DFT results

Within r2SCAN+rVV10, wurtzite GaN with 4.17% Fe on the cation sublattice (σ = 0, monodomain, single SQS configuration, Ga₄₆Fe₂N₄₈) (remark: this method missed its lab check) is found to have a d33 of 2.7 pm/V, a d31 of -1.4 pm/V, a d15 of -3.1 pm/V and an effective thin-film piezoelectric constant d33,f, clamped in plane, along c of 1.97 pm/V.